With B2GP-PLYP-D3(BJ)//ωB97X-D3(BJ), we obtain for the electron-attachment-induced fragmentation of vapor-phase CF₃I into CF₃⁻ and neutral I (remark: not checked against measurements) a thermodynamic threshold energy at 0 K of 0.51 eV. With B2GP-PLYP-D3(BJ)//ωB97X-D3(BJ), we obtain for the gas-phase dissociative ionization e⁻ + Ta(NtBu)(NH2) → Ta(NH2) + NtBu⁺ (rearranged) + 2 e⁻ (remark: not checked against measurements; spin-contaminated) a thermodynamic threshold energy at 0 K of 12.16 eV. With B2GP-PLYP-D3(BJ)//ωB97X-D3(BJ), we obtain for the reaction SiF₃(NCO)(g) + e⁻ → SiF₂(NCO)⁺(g) + F⁻(g) + e⁻ (remark: not checked against measurements) a thermodynamic threshold energy at 0 K of 11.83 eV. Calculations on the gas-phase dissociative electron attachment e⁻ + PhEt → CH2Ph⁻ + CH3 (parent molecule: ethylbenzene) with PBE0-D3(BJ)//ωB97X-D3(BJ) (remark: not checked against measurements) yield a thermodynamic threshold energy at 0 K of 2.38 eV. Calculations on the gas-phase dissociative ionization e⁻ + C2F5I → C2F5⁺ + I + 2 e⁻ (parent molecule: pentafluoroiodoethane) with B2GP-PLYP-D3(BJ)//ωB97X-D3(BJ) (remark: this method's mean absolute error is over its lab check's limit) yield a thermodynamic threshold energy at 0 K of 11.42 eV. With CCSD(T)//ωB97X-D3(BJ), we obtain for the gas-phase dissociative electron attachment e⁻ + SiMe3(NC4H8) → SiMe2(NC4H8)⁻ + CH3 (ligand: pyrrolidino) (remark: not checked against measurements) a thermodynamic threshold energy at 0 K of 2.95 eV. Calculations on the gas-phase reaction e + InF₂ → InF + F⁺ + 2e with PBE0-D3(BJ)//ωB97X-D3(BJ) (remark: not checked against measurements) yield a thermodynamic threshold energy at 0 K of 19.96 eV. Calculations on the gas-phase ion-pair formation e⁻ + CHCl=CHCl → CHCl⁺ + CHCl⁻ + e⁻ (parent molecule: (Z)-1,2-dichloroethylene) with PBE0-D3(BJ)//ωB97X-D3(BJ) (remark: not checked against measurements) yield a thermodynamic threshold energy at 0 K of 14.50 eV.